First-principles data

Ge2NbSb2Zr (space group P4mm), biaxially strained by -1% in the (001) plane by HSE (remark: without LO-TO splitting) -> top optical phonon 253 cm-1
NbRh (space group P4/mmm) by BEEF-vdW (remark: without LO-TO splitting) -> top optical phonon 214 cm-1
ordered Ge2.5Sn0.5N4 (space group R-3m) by PET-MAD-S 1.6 (machine-learned potential) (remark: without LO-TO splitting) -> top optical phonon 822 cm-1
RbNaMgO2 (space group C2/c), at 20 GPa by GGA-PBEsol (remark: without LO-TO splitting) -> top optical phonon 749 cm-1
spinel Fe2O4Pb by r²SCAN (remark: not the ground state; without LO-TO splitting) -> top optical phonon 589 cm-1
BaCu2O2 (space group I41/amd) by GGA-PBEsol (remark: without LO-TO splitting) -> top optical phonon 610 cm-1
Ge4IrPt (space group P4/mmm) by MACE-MPA-0 (machine-learned potential) (remark: without LO-TO splitting) -> top optical phonon 201 cm-1
CdMnTe2 (space group Pmm2) by HSE (remark: not the ground state; without LO-TO splitting) -> top optical phonon 199 cm-1
CaCdH6Ru (space group Cm) by PET-OMAD-S+D3(BJ) (machine-learned potential) (remark: without LO-TO splitting) -> top optical phonon 1932 cm-1
CaHOF (space group R3m), +1.6% biaxial strain in the (0001) plane by GGA-PBEsol (remark: without LO-TO splitting) -> top optical phonon 3436 cm-1
AlCTa2 (space group R3m) by PET-OMat-S (machine-learned potential) (remark: without LO-TO splitting) -> top optical phonon 655 cm-1
Te2Se (space group R3m), at 1.5 GPa by PET-MAD-S 1.6+D3(BJ) (machine-learned potential) (remark: without LO-TO splitting) -> top optical phonon 224 cm-1